DFT results

Crystal, System, Functional, Remark, Energy per unit length of a shear soliton (FK model) [eV/nm], Tensile domain wall energy (Frenkel-Kontorova model) [eV/nm], Tensile DW width (FK model) [nm]
"antiparallel-stacked SnSe2 bilayer (interlayer sliding, AbC AcB → AbC BaC)", "under a vertical pressure of 2 GPa, sites lettered from the bottom, anions in capitals", optB86b-vdW, not checked against measurements; sensitive to the choice of valence shells, 1.097, 1.777, 3.52
0°-aligned BN bilayer undergoing interlayer slip from Ab-Bc to Ab-Ca stacking, "sites lettered from the bottom, anions in capitals", DFT (LDA), not checked against measurements, 0.747, 1.209, 10.55
"2L α-In2Se3 (tetrahedral sides inward, AcBbA/BcCaB → AcBbA/CaAbC sliding)", "at -1% biaxial strain, sites lettered from the bottom, anions in capitals", r²SCAN+rVV10, "not checked against measurements; a layer's own planes slip at some shifts, so it may keep its form only by symmetry", 0.646, 1.201, 7.02
an antiparallel bilayer of PtSe2 sliding from AbC AcB to AbC BaC stacking, "under a vertical pressure of 8 GPa, sites lettered from the bottom, anions in capitals", DFT (LDA), not checked against measurements, 1.704, 2.834, 2.46
"antiparallel-stacked HfSe2 bilayer (interlayer sliding, AbC AcB → AbC BaC)", "under a vertical pressure of 1 GPa, sites lettered from the bottom, anions in capitals", rev-vdW-DF2, not checked against measurements; sensitive to the choice of valence shells, 0.779, 1.218, 5.74
"antiparallel-stacked PtS2 bilayer (interlayer sliding, AbC AcB → AbC BaC)", "under a vertical pressure of 2 GPa, sites lettered from the bottom, anions in capitals", DFT (LDA), not checked against measurements, 1.275, 2.121, 3.62
"antiparallel-stacked SnS2 bilayer (interlayer sliding, AbC AcB → AbC BaC)", "sites lettered from the bottom, anions in capitals", rev-vdW-DF2, not checked against measurements; sensitive to the choice of valence shells, 0.758, 1.227, 5.56
bilayer of α-In2Se3-type Ga2Se3 (fourfold side down) on α-In2Se3-type Ga2Se3 (fourfold side up) sliding from AcBbA BcCaB to AcBbA CaAbC stacking, "sites lettered from the bottom, anions in capitals", rev-vdW-DF2, not checked against measurements; sensitive to the choice of valence shells, 0.593, 1.128, 7.16
"2L WSe2 (R-type, AbA BcB → AbA CaC sliding)", "under a vertical pressure of 4 GPa, sites lettered from the bottom, anions in capitals", rev-vdW-DF2, not checked against measurements; sensitive to the choice of valence shells, 1.508, 2.357, 3.99
parallel-aligned 2L InSe under interlayer sliding from AbbA-BccB to AbbA-CaaC stacking, "at +2% biaxial strain, sites lettered from the bottom, anions in capitals", DFT (LDA), not checked against measurements, 0.729, 1.185, 4.92
a parallel bilayer of MoSe2 sliding from AbA BcB to AbA CaC stacking, "at -4% biaxial strain, sites lettered from the bottom, anions in capitals", optB86b-vdW, not checked against measurements; sensitive to the choice of valence shells, 0.962, 1.522, 7.23
"2L WS2 (R-type, AbA BcB → AbA CaC sliding)", "at -1% biaxial strain, sites lettered from the bottom, anions in capitals", DFT (LDA), not checked against measurements, 1.124, 1.776, 6.49